Computed values

CrLi4O4 (#63) / r²SCAN+U / density-of-states mass of conduction electrons: 3.5 m_e / Nc at 300 K: 1.6e+20 cm⁻³ / spacing of the two lowest conduction bands in the spin channel of the CBM: 0.00 eV / energy of the opposite-spin conduction band minimum above the CBM: 1.00 eV / hole effective mass: 3.9 m_e / density of states effective mass of holes: 2.9 m_e
SnCoS (#14) / DFT-r2SCAN / density-of-states mass of conduction electrons: 3.3 m_e / Nc at 300 K: 1.5e+20 cm⁻³ / E_CB2 − E_CB1: 0.25 eV / hole effective mass: 0.42 m_e / density of states effective mass of holes: 0.63 m_e / VB effective density of states at 300 K: 1.3e+19 cm⁻³